We ran r²SCAN+rVV10 shifted to the HSE06 gap on Cs₂PaBr₅F (space group I4mm) and found that its n⊥c (λ = 589 nm) is 1.73 and its refractive index at 589 nm for light polarized along c is 1.70.